Computed values

CH3CNCH3 adsorbed on Ru(10-11)
functional: rev-vdW-DF2
smallest bond length between C of the adsorbate and Ru of the surface: 2.12 angstrom
smallest bond length between N of the adsorbate and Ru of the surface: 2.09 angstrom
carbon–carbon bond length in the adsorbate: 1.51 angstrom
max. C-N bond length (adsorbate): 1.47 angstrom